Calculated properties

formula & symmetry & system & functional & average DOS within approximately ±0.2 eV of the Fermi level [states/eV per atom] \\
\hline
Ba5Sr4Mg(1 1 0) slab & #123 & 6.1 Å thick film & LDA & 1.067 \\